(11-20)-oriented Cd2 Hg1 Se1 Te2 surface (P3m1), 6.7 Å thin film
functional: HSEsol
calculated band gap: 1.9 eV